Calculated properties

crystal & case & functional & remark & log₁₀(D / cm² s⁻¹) in charge state +1 at 100 °C & log₁₀(D / cm² s⁻¹) in charge state +1 at 200 °C & log₁₀(D / cm² s⁻¹) in charge state +1 at 300 °C & log₁₀(D / cm² s⁻¹) in charge state +1 at 400 °C \\
\hline
interstitial H in non-crystalline InGaZnO$_4$ & structure 3, 168 atoms per cell & DD-PBE0 + transition-state theory with r2SCAN prefactors & a learned potential made the glass; the activation energy is too high, to judge by measurements & -22.8 & -18.3 & -15.3 & -13.3 \\